Computed values

- CoZn2Sn [P42/mnm], (111) surface, no spin: r2SCAN+rVV10 surface energy γ 1.32 J m-2
- NbFe2AlC2 (niobium iron aluminum carbide) [P63/mmc, #194], (10-12) surface, no spin: PBEsol surface energy γ 2.32 J m-2
- CaHgPoTe [Pmmm, #47], (001) surface: r2SCAN+rVV10 surface energy γ 0.36 J m-2
- KNbTe2 [R-3m], (10-11) surface: r²SCAN (remark: perhaps lowered by a distortion) surface energy γ 0.21 J m-2
- Ca2Y2MnFeZr2O12 [Cc, #9], (22-3) surface: r²SCAN surface energy γ 1.29 J m-2
- Hf2ZrNi9 intermetallic [P-3m1, #164], (10-10) surface, no spin: PBEsol surface energy γ 2.44 J m-2
- Ba4Mn2TiSnO11 [P42/mmc, #131], (100) surface: r²SCAN (remark: may be polar) surface energy γ 1.01 J m-2
- AgInS2 (AIS) [P3m1, #156], (10-10) surface: r²SCAN (remark: may be polar) surface energy γ 0.43 J m-2
- BiGaCl6 (bismuth gallium chloride) [Cm, #8], (010) surface: r2SCAN+rVV10 surface energy γ 0.09 J m-2
- Hg2CdF6 [Cmce], (151) surface: r²SCAN (remark: perhaps lowered by a distortion) surface energy γ 0.45 J m-2
- Ca4Lu2Mn3Al9 intermetallic [C2, #5], (100) surface: r²SCAN surface energy γ 1.18 J m-2
- hexagonal FeInO3 [P63/mmc, #194], (10-10) surface: r2SCAN+U+rVV10 surface energy γ 1.37 J m-2
- LaCoNiIr3 intermetallic [P-6m2, #187], (20-21) surface: r²SCAN surface energy γ 2.08 J m-2
- Mg2Rh5ZnB2 [P4/mbm], (210) surface: r²SCAN surface energy γ 1.97 J m-2
- MgHf2O5 (magnesium hafnium oxide) [Cmcm, #63], (110) surface: r²SCAN surface energy γ 1.02 J m-2
- Li7SbS2 [Imm2, #44], (001) surface: r2SCAN+rVV10 (remark: may be polar) surface energy γ 0.54 J m-2